Simulation summary

Q: What does RPBE give for Ta diffusion along the coincidence interface of Mo(001) with TiN(001) (matched at 8:9 surface cells, rotated by 45°, TiN strained by -0.7% and -0.7%) (remark: the same calculation in r2SCAN missed its lab check; an idealized interface)?
A: The E$_{m}$(Ta_Mo–V_Mo) along [010] is 1.82 eV and the E$_{m}$(Ta_Mo–V_Mo) along [$\bar{1}$00] is 1.82 eV.

Task: estimate the r²SCAN result for Ta in bcc Mo (lattice diffusion) (remark: this method missed its lab check).
Answer: E$_{m}$ of the substitutional Ta–Mo vacancy pair 1.42 eV